{"compound": "Cu3VS2Te2", "space_group": "Cmm2", "method": "r²SCAN", "formation enthalpy [eV per atom]": -0.52}
{"compound": "Sc3MoRu2", "space_group": "P4/mmm", "method": "GGA-PBEsol", "formation enthalpy [eV per atom]": -0.22}
{"compound": "TiAg2Al3", "space_group": "Pm", "method": "GGA-PBEsol", "formation enthalpy [eV per atom]": -0.19}
{"compound": "TlAlS2", "space_group": "I-4m2", "method": "MACE-MPA-0 (machine-learned potential)", "formation enthalpy [eV per atom]": -0.82}